First-principles data

| Formula | Space group | Case | Method | Remark | Defect formation enthalpy ΔHf [eV] |
|---|---|---|---|---|---|
| Zr4Al2CO | P-3m1 | neutral O vacancy, 32-atom cell, from the pure elements | MACE-MPA-0 (machine-learned potential) | - | 4.37 |
| GaSc2YN4 | R3m | neutral Sc_{Y} center, supercell size: 32 atoms, reference: pure elements | GGA-PBE | - | -0.61 |
| Al8Cu4Lu | Immm | neutral Lu_{Cu} center, supercell size: 26 atoms, reference: pure elements | r²SCAN | doubtful: it includes the strain energy of another functional's geometry | 2.20 |
| Ti3HfSi8 | Amm2 | neutral v_{Si} center (next to 2 Hf, 4 Si and 2 Ti), supercell size: 36 atoms, reference: pure elements | r2SCAN+rVV10 | doubtful: it includes the strain energy of another functional's geometry | 1.39 |
| Ge5SiN8 | F-43m | neutral v_{N} center (next to 4 Ge), supercell size: 28 atoms, reference: pure elements | PBE+D3(BJ) | doubtful: it includes the strain energy of another functional's geometry | 2.37 |
| Al2GaIn2P5 | Cm | neutral v_{In} center (site 2 of 2), supercell size: 30 atoms, reference: pure elements | GGA-PBEsol | - | 4.25 |
| fcc Al | - | neutral N_{i} center, supercell size: 36 atoms, reference: pure elements | GGA-PBE | doubtful: it includes the strain energy of another functional's geometry | -0.88 |
| SnSiO4 | P2_1 | neutral v_{O} center (site 2 of 4), supercell size: 24 atoms, reference: pure elements | GGA-PBE | doubtful: it includes the strain energy of another functional's geometry | 3.30 |
| Hg3Li | P6_3/mmc | neutral B_{i} center, +1.2% biaxial (0001) strain, 24-atom supercell, Hg-rich conditions | r²SCAN | doubtful | 2.69 |
| MoSSe | Cm | neutral v_{S} center (site 1 of 3), supercell size: 27 atoms, reference: pure elements | DFT-LDA | doubtful: it includes the strain energy of another functional's geometry | 3.27 |
| Sn4S7Se | R3m | neutral Se_{Sn} center (next to 6 S), supercell size: 24 atoms, reference: pure elements | GGA-PBE | - | 2.12 |
| Ga2PAs | P3m1 | neutral As interstitial, 36-atom cell, from the pure elements | GGA-PBE | doubtful: it includes the strain energy of another functional's geometry | 3.83 |
| Cr2Se3 | R-3 | neutral O_{i} center, supercell size: 30 atoms, chemical potential limit: Se-rich | GGA-PBEsol | - | -0.53 |
| GaBBi2 | P3m1 | neutral Ga_{i} center, supercell size: 36 atoms, reference: pure elements | GGA-PBEsol | doubtful: it includes the strain energy of another functional's geometry | 0.99 |
| NbScO4 | Pmc2_1 | neutral v_{Sc} center, supercell size: 24 atoms, reference: pure elements | GGA-PBE | - | 13.34 |
| Pt3Se4Te2 | P-3m1 | neutral Te_{i} center, supercell size: 36 atoms, reference: pure elements | PBE+D3(BJ) | - | 3.22 |
| Al3As2Sb | P3m1 | neutral v_{Al} center (next to 3 As and 1 Sb), supercell size: 54 atoms, reference: pure elements | PET-MAD-S 1.6 (machine-learned potential) | - | 3.59 |
| Al2O3 | R-3 | neutral v_{Al} center (site 2 of 3), supercell size: 40 atoms, chemical potential limit: O-rich | GGA-PBE | doubtful: it includes the strain energy of another functional's geometry | 5.09 |
| TiZrN2 | R-3m | neutral v_{N} center, supercell size: 28 atoms, reference: pure elements | PET-OMat-S (machine-learned potential) | - | 2.89 |
| SiGe | Cm | neutral Li interstitial, under -2% of biaxial strain in the (11-20) plane ({110} on the underlying cubic axes), 32-atom cell, Ge-rich | GGA-PBEsol | doubtful | 0.15 |
| Al3PAs2 | I-4m2 | neutral v_{Al} center (next to 4 As), supercell size: 30 atoms, reference: pure elements | MACE-MPA-0 (machine-learned potential) | - | 3.51 |
| InZnScO4 | R3m | neutral v_{Sc} center, supercell size: 28 atoms, reference: pure elements | GGA-PBE | doubtful: it includes the strain energy of another functional's geometry | 12.27 |
| SnGeSi | P3m1 | neutral Si vacancy (next to 3 Si and 1 Sn), 24-atom cell, from the pure elements | GGA-PBEsol | - | 1.26 |
| Al2AsP | P3m1 | neutral v_{Al} center (next to 1 As and 3 P), supercell size: 32 atoms, reference: pure elements | r²SCAN | doubtful: it includes the strain energy of another functional's geometry | 5.05 |
| SnZnAs2 | P3m1 | neutral v_{Zn} center, supercell size: 36 atoms, reference: pure elements | PET-OMat-S (machine-learned potential) | - | 2.07 |
| W4SSe7 | P3m1 | neutral W_{i} center, supercell size: 36 atoms, reference: pure elements | optB88-vdW | doubtful: it includes the strain energy of another functional's geometry | 4.81 |
| Zn2Cd2S3Se | Pmm2 | neutral v_{S} center (next to 2 Cd and 2 Zn), supercell size: 32 atoms, reference: pure elements | PBE+D3(BJ) | doubtful: it includes the strain energy of another functional's geometry | 2.60 |
| Al2Co3GeO8 | Imm2 | neutral v_{O} center (next to 2 Al and 2 Co), supercell size: 28 atoms, reference: pure elements | GGA-PBEsol | - | 4.80 |
| antifluorite SnMg2 | Fm-3m | neutral Mg_{i} center, supercell size: 24 atoms, chemical potential limit: Sn-rich | GGA-PBEsol | doubtful | 0.90 |
| Ga2MgO4 | R3m | neutral v_{O} center (site 2 of 4), supercell size: 28 atoms, reference: pure elements | GGA-PBEsol | - | 5.37 |
| SnGeO4 | Pmn2_1 | neutral v_{Sn} center, supercell size: 24 atoms, reference: pure elements | GGA-PBEsol | - | 11.63 |
| Pt3TeSe5 | P3m1 | neutral v_{Pt} center (site 2 of 3), supercell size: 36 atoms, reference: pure elements | DFT-LDA | doubtful: it includes the strain energy of another functional's geometry | 2.42 |